Computed values

orthorhombic palladium diselenide (Pbca, #61), (100) slab, 15.8 Å thick film by DFT-r2SCAN => DOS within ~0.2 eV of EF 0.546 states/eV per atom
In3Al2GaN6 (Cm, #8) by PBE+D3(BJ) => ΔEf -0.64 eV/atom